Computed values

- Sc2Pd4Al3 in Cmce: r²SCAN dNN(Pd–Al) 2.48 Å, dNN(Sc–Pd) 2.94 Å